First-principles data

Task: estimate the SevenNet-l3i5 (machine-learned potential) result for orthorhombic MgGeN2 ([001] axis strained uniaxially by -1.5%).
Answer: E(ε) − E(0) 1.952 meV atom⁻¹ and longitudinal stress in uniaxial tension (+) or compression (−) -3.408 GPa

Task: estimate the PBE result for monoclinic ZrMo2O8 (C2/c) ([100] axis strained uniaxially by +1%).
Answer: E(ε) − E(0) 0.338 meV atom⁻¹ and longitudinal stress in uniaxial tension (+) or compression (−) 0.818 GPa

Task: estimate the SevenNet-0 (machine-learned potential) result for Ni5Cu3In4 (P3m1) (uniaxially strained by +2% along [0001], zero transverse strain).
Answer: E(ε) − E(0) 2.787 meV atom⁻¹ and longitudinal stress in uniaxial tension (+) or compression (−) 3.009 GPa

Task: estimate the MACE-MPA-0 (machine-learned potential) result for ordered Mg0.5Zn0.5 (P6_3/mmc) (uniaxially strained by +2.4% along [0001], zero transverse strain).
Answer: E(ε) − E(0) 1.935 meV atom⁻¹ and longitudinal stress in uniaxial tension (+) or compression (−) 1.373 GPa

Task: estimate the MEAM (force field) result for MnFeNi6 (P4/mmm) ((001) in-plane biaxial strain of +0.8%).
Answer: E(ε) − E(0) 1.095 meV atom⁻¹ and average in-plane stress (tensile positive) 1.920 GPa

Task: estimate the PET-OMAD-S (machine-learned potential) result for ordered In0.8Al0.2As (Cm) (uniaxially strained by +3% along [010], zero transverse strain).
Answer: E(ε) − E(0) 7.056 meV atom⁻¹ and longitudinal stress in uniaxial tension (+) or compression (−) 2.708 GPa

Q: What does SevenNet-l3i5 (machine-learned potential) give for KLaZr2O6 (I-42m) ((001) in-plane biaxial strain of +1.2%)?
A: The E(ε) − E(0) is 3.265 meV atom⁻¹ and the average in-plane stress (tensile positive) is 3.006 GPa.

Q: What does PBE+D3(BJ) give for rhombohedral As ([1-100] axis strained uniaxially by +2.4%)?
A: The E(ε) − E(0) is 4.206 meV atom⁻¹ and the longitudinal stress in uniaxial tension (+) or compression (−) is 2.542 GPa.

Q: What does PET-OMat-S (machine-learned potential) give for MnFePt6 (P4/mmm) (+3% (001) biaxial strain, out-of-plane dimension fixed)?
A: The E(ε) − E(0) is 34.13 meV atom⁻¹ and the average in-plane stress (tensile positive) is 11.53 GPa.

Task: estimate the PET-OMat-S (machine-learned potential) result for ZrTi2GeO8 (P2) ([010] axis strained uniaxially by +3%).
Answer: E(ε) − E(0) 4.922 meV atom⁻¹ and longitudinal stress in uniaxial tension (+) or compression (−) 4.394 GPa

Q: What does bond-order (force field) give for Cd2SeTe (R3m) (-1.2% biaxial strain in the (0001) plane)?
A: The E(ε) − E(0) is 1.694 meV atom⁻¹ and the average in-plane stress (tensile positive) is -0.833 GPa.

Task: estimate the PET-OMat-S (machine-learned potential) result for anti-NiAs-type NbN ((0001) in-plane biaxial strain of +1%).
Answer: E(ε) − E(0) 4.385 meV atom⁻¹ and average in-plane stress (tensile positive) 6.320 GPa

Task: estimate the PET-OMat-S (machine-learned potential) result for InGaN2 (Cm) (-1.6% uniaxial strain along [100]).
Answer: E(ε) − E(0) 2.173 meV atom⁻¹ and longitudinal stress in uniaxial tension (+) or compression (−) -3.139 GPa

Q: What does PET-MAD-S 1.6+D3(BJ) (machine-learned potential) give for ordered In0.75Al0.25N (C2/m) (uniaxially strained by +2% along [010], zero transverse strain)?
A: The E(ε) − E(0) is 5.463 meV atom⁻¹ and the longitudinal stress in uniaxial tension (+) or compression (−) is 7.360 GPa.

Task: estimate the PBE result for ordered AlAs0.5Sb0.5 (C222) ([100] axis strained uniaxially by -4.5%).
Answer: E(ε) − E(0) 10.37 meV atom⁻¹ and longitudinal stress in uniaxial tension (+) or compression (−) -2.610 GPa

Q: What does PBEsol give for GeSiO4 (P-421m) (+1.2% biaxial strain in the (001) plane)?
A: The E(ε) − E(0) is 2.901 meV atom⁻¹ and the average in-plane stress (tensile positive) is 4.848 GPa.

Q: What does PBE give for HfSi5C4Ge2 (Pmm2) (+1.6% (100) biaxial strain, out-of-plane dimension fixed) (remark: doubtful)?
A: The E(ε) − E(0) is 7.367 meV atom⁻¹.

Task: estimate the PBEsol result for Ba3HfTi2O9 (Amm2) (uniaxially strained by +2.4% along [001], zero transverse strain).
Answer: E(ε) − E(0) 4.729 meV atom⁻¹ and longitudinal stress in uniaxial tension (+) or compression (−) 4.948 GPa

Q: What does r2SCAN give for InGaPAs (P3m1) ((0001) in-plane biaxial strain of -2.4%)?
A: The E(ε) − E(0) is 13.67 meV atom⁻¹ and the average in-plane stress (tensile positive) is -3.862 GPa.

Q: What does SevenNet-0 (machine-learned potential) give for Pb4C3Ge (P-4m2) ((001) in-plane biaxial strain of +2%) (remark: doubtful: it relaxed to a cell whose proportions differ from the given one's by over 8%)?
A: The E(ε) − E(0) is 2.958 meV atom⁻¹ and the average in-plane stress (tensile positive) is 1.059 GPa.

Q: What does MACE-MPA-0 (machine-learned potential) give for PtNiAl3 (P3m1) ([1-100] axis strained uniaxially by +0.8%)?
A: The E(ε) − E(0) is 0.516 meV atom⁻¹ and the longitudinal stress in uniaxial tension (+) or compression (−) is 1.364 GPa.

Q: What does MACE-MPA-0 (machine-learned potential) give for MnGeO4 (Cmmm) ([001]–[010] shear strain: +1.5%)?
A: The E(ε) − E(0) is 0.935 meV atom⁻¹ and the shear stress is 2.073 GPa.

Task: estimate the PBE result for wurtzite ZnO (P63mc) (+1% uniaxial strain along [0001]).
Answer: E(ε) − E(0) 0.503 meV atom⁻¹ and longitudinal stress in uniaxial tension (+) or compression (−) 1.439 GPa

Q: What does PBEsol give for stishovite (SiO2) (P42/mnm) (+3% uniaxial strain along [100])?
A: The E(ε) − E(0) is 6.540 meV atom⁻¹ and the longitudinal stress in uniaxial tension (+) or compression (−) is 9.227 GPa.